DFT results

Q: What does scalar-relativistic Hartree-Fock give for an isolated pair of neutral Al and Rb atoms (lowest electronic state found, relative to the separate atoms) (remark: not checked against measurements)?
A: The interaction energy (0.2 Å apart) is 9122.8 eV, the interaction energy (0.25 Å apart) is 5690.0 eV, the interaction energy (0.3 Å apart) is 3707.0 eV, the interaction energy (0.35 Å apart) is 2532.3 eV, the interaction energy (0.4 Å apart) is 1809.7 eV and the interaction energy (0.45 Å apart) is 1342.5 eV.

Task: estimate the r2SCAN result for interstitial H in 4H-SiC (P63mc) (4H polytype, charge +1, Cs symmetry, local vibrational mode: the 2nd highest of 3, a bend or wag of H across its bond to C) (remark: may lie within the host's longitudinal optical band).
Answer: harmonic wavenumber 987 cm-1

Q: What does scalar-relativistic r²SCAN give for an isolated pair of neutral P and Re atoms (lowest electronic state found, spin-unrestricted)?
A: The expectation value of S² (0.6 Å apart) is 0.00, the expectation value of S² (0.7 Å apart) is 2.01, the expectation value of S² (0.8 Å apart) is 2.01, the expectation value of S² (0.9 Å apart) is 0.00, the expectation value of S² (1 Å apart) is 0.00 and the expectation value of S² (1.1 Å apart) is 0.00.

Q: What does optB88-vdW//rev-vdW-DF2 give for the reaction C2H4* → CH2CH* + H* on Mo(321) (remark: not checked against measurements)?
A: The reaction energy (each species adsorbed separately) is -0.49 eV.

Task: estimate the r²SCAN on r²SCAN+rVV10 geometries result for a surface Co atom (bonded to 9 Co, and to Si and Cl of the adsorbate; 0.2 Å above the adsorbate-free surface's top heavy atom; one of 3 alike) beside reacted Si2Cl6 (split into Cl3Si2 (on Co) and 3 × Cl (on Co)) on adsorbate-free Co (0001) facet (adsorbate coverage of 1.19 per nm²) (remark: other products may be lower).
Answer: Bader charge of Co (ground state) -0.01 e, Bader charge of Co (with the core hole, counting its charge) -0.09 e, local spin moment of Co (ground state) 1.61 μB, local spin moment of Co (with the core hole) 0.32 μB and range of the initial-state Co 2p3/2 shifts over the like atoms (highest less lowest) 0.06 eV

Task: estimate the LDA result for polar orthorhombic (Pca21) HfO2 with N on 3.12% of the anion sites and F on 3.12% of the anion sites (stress-free Hf₃₂O₆₀N₂F₂ cell, monodomain, 1 = long axis, 3 = polarization direction with fluorite as the nonpolar reference) (remark: not checked against measurements).
Answer: piezoelectric constant e33 -1.17 C/m², piezoelectric constant e31 -1.20 C/m², piezoelectric constant e32 -1.27 C/m², piezoelectric constant e15 -0.16 C/m² and piezoelectric constant e24 0.65 C/m²

Task: estimate the B3LYP-D4/C-PCM result for the first transition state in the aqueous cleavage of the Zr-N bond of Zr(OH)3-NHZr(OH)3 (a cluster model of the oxidised surface of a nitride of Zr) by H3PO4 (3 further explicit waters, etchant at 1 mol/L, a path on which the metal first binds the new group; at this point: Zr-O forms).
Answer: Zr-N distance (bond to the leaving group) 2.230 Å, magnitude of the imaginary frequency 77 cm-1, Zr-O distance (forming bond) 3.181 Å and angle between the forming bond and the bond to the leaving group 74 degrees

Task: estimate the ωB97M-V//r²SCAN+rVV10 result for the reaction RuO4 → RuO4 (which only trades O with the surface, and is left with no bond to it) on model native oxide of Mo: a-MoO₃, 4.1 OH nm⁻² (in-plane cell area 1.46 nm²) (remark: not checked against measurements; a product has no bond to the surface, and might desorb; one patch of a glass that a learned potential made).
Answer: reaction energy (from the separated reactants to the adsorbed products) -0.52 eV

Q: What does LAK on r²SCAN geometries give for a Zn atom (neighbours O at 1.93, 1.96, 2.02 and 2.19 Å; nearest metal In at 2.96 Å; 2.16 Å from the defect) at an O vacancy (charge +1; the missing O was bonded to 3 In and 1 Zn; nearest metals In at 2.1 Å, Zn at 2.2 Å, In at 2.2 Å, In at 2.6 Å and Ga at 3.3 Å) in amorphous mixed oxide of indium, gallium and zinc in the atomic proportions 2:1:1 (remark: a learned potential made the glass; it may ionize in a larger cell; this form is never the stable one in HSE06)?
A: The net s spin on the atom (in its PAW sphere) is 0.008 electrons, the net p spin on the atom (in its PAW sphere) is 0.004 electrons and the net d spin on the atom (in its PAW sphere) is 0.004 electrons.

Task: estimate the r²SCAN+rVV10//rev-vdW-DF2 result for Al(MeCp)I2 adsorbed on Al/Sc-terminated Al3Sc(111) (remark: the same calculation in rev-vdW-DF2 missed its lab check on binding energies).
Answer: harmonic free energy of adsorption at 10 Pa (200 °C) -1.05 eV, harmonic free energy of adsorption at 10 Pa (300 °C) -0.77 eV and harmonic free energy of adsorption at 10 Pa (400 °C) -0.50 eV

Q: What does rev-vdW-DF2//r²SCAN+rVV10 give for dicarbonyl(cyclopentadienyl)(ethyl)ruthenium adsorbed on a full inhibitor layer of acetic acid (bound by AcOH → C2H3O2* + ½ H2; 7.6 per nm²) on bare (0001) face of ruthenium (in-plane cell area 1.57 nm²) (remark: not checked against measurements)?
A: The molecular adsorption energy (negative if bound) is -0.39 eV.

Task: estimate the r²SCAN+rVV10 result for tetragonal (P42/nmc) HfO₂ co-doped with 9.38 at.% La and 9.38 at.% P (cation basis) (relaxed lattice parameters and positions (zero stress), one Hf₂₆La₃P₃O₆₄ SQS, no configurational averaging) (remark: the tetragonal cell is distorted, and is tetragonal only on average).
Answer: volume per cation site 34.22 Å³

Task: estimate the r²SCAN (VASP) result for titanium replacing aluminum at the intrinsic stacking fault on the (111) plane in aluminum antimonide (#216) (charge q = +1, vs. the same site in the bulk on the polar fault's lower-energy side) (remark: not checked against measurements; uncertain by about 0.005 eV from the potential step across the fault).
Answer: site energy (0.5 Å from the fault's middle towards the cation face, in hexagonal stacking) -0.052 eV, site energy (3.1 Å from the fault's middle towards the anion face, in hexagonal stacking) -0.042 eV, site energy (4.0 Å from the fault's middle towards the cation face, in cubic stacking) -0.017 eV and site energy (11.2 Å from the fault's middle towards the cation face, in cubic stacking) 0.001 eV

Task: estimate the DD-RSH-CAM result for Hf on In's site in InAl7N8 (Cm) (an ordered alloy) (remark: a further charge may be stable; this method missed its lab check).
Answer: highest stable charge 1 e and lowest stable charge 0.00 e

Task: estimate the LAK on r²SCAN geometries result for a Ga atom (bonded to 4 O; 3.44 Å from the defect) at an O vacancy holding one H (charge -1; as H on metal; the missing O was bonded to 1 In and 2 Zn; nearest metals Zn at 1.6 Å, Zn at 1.9 Å, In at 2.0 Å, Zn at 3.0 Å and Zn at 3.1 Å) in amorphous mixed oxide of indium, gallium and zinc in the atomic proportions 1:1:2 (remark: such values missed their lab check; a learned potential made the glass; it may ionize in a larger cell; metals trap two of the electrons, and in HSE06 such forms are almost never as stable as charge +1).
Answer: quadrupole coupling C_Q of ⁷¹Ga 15.3 MHz

Task: estimate the harmonic transition-state theory on rev-vdW-DF2 result for the reaction CH3N(CH)CH3* → CH3N(C)CH3* + H* on Al/Rh-terminated RhAl(110) (remark: this method missed its lab check on barriers).
Answer: log10 of the forward rate constant in s⁻¹ (200 °C) 9.3, log10 of the forward rate constant in s⁻¹ (300 °C) 9.9, log10 of the forward rate constant in s⁻¹ (400 °C) 10.4 and log10 of the backward rate constant in s⁻¹ (300 °C, per site at unit coverages) 4.8